First-principles data

- NaH6TeO6F (space group R3): hybrid DFT (HSE06) computed least direct gap 6.20 eV, computed band gap with spin-orbit coupling 6.01 eV, computed least direct gap with spin-orbit coupling 6.20 eV
- ThBrCl3 (space group Cmcm): hybrid DFT (HSE06) computed least direct gap 4.30 eV, computed band gap with spin-orbit coupling 4.17 eV, computed least direct gap with spin-orbit coupling 4.25 eV
- C10H11N3O (space group Cc): r2SCAN+rVV10 computed least direct gap 2.59 eV
- MgCu2O4 (space group I41/amd): DFT (r2SCAN) computed least direct gap 1.08 eV